First-principles data

When K2AuBr2Cl2 (Fmmm) is calculated with HSE06, the calculated band gap is 1.32 eV. When LiAgAl (P3m1) is calculated with r2SCAN, the permittivity at 633 nm (ε1) is -0.63 and the permittivity at 633 nm (ε2) is 19. We ran r2SCAN on KCO2N5 (P21/c, No. 14) and found that its nearest neighbours (O–N) is 1.23 Å, its nearest neighbours (N–N) is 1.32 Å, its nearest neighbours (C–N) is 1.33 Å and its nearest neighbours (K–N) is 2.85 Å. When ZrTiPt (Imma) is calculated with r2SCAN, the nearest neighbours (Ti–Pt) is 2.65 Å and the nearest neighbours (Zr–Ti) is 3.08 Å. When Cs2RuO2F4 (C2/m, No. 12) is calculated with r2SCAN shifted to the HSE06 gap, the onset of direct absorption at 1 per μm is 3.23 eV, the calculated onset above band gap is 0.13 eV, the onset of direct absorption at 10 per μm is 5.05 eV, the direct absorption at 589 nm is 0.00 per μm and the efficiency of an ideal solar cell 0.5 μm thick by direct absorption is 1.3 %. When GaAl(BO3)2 (R-3) is calculated with HSE06, the calculated band gap is 7.06 eV. When U3ScSb5 (P63/mcm, No. 193) is calculated with r2SCAN+rVV10, the interband ε2 (0.5 eV) is 37, the interband ε2 (0.75 eV) is 26, the interband ε2 (1 eV) is 23, the interband ε2 (1.25 eV) is 22, the interband ε2 (1.5 eV) is 20 and the interband ε2 (2 eV) is 22. We ran r2SCAN+rVV10 on Na2HgIn2Cl6 (C2/m) and found that its calculated least direct gap with spin-orbit coupling is 2.67 eV.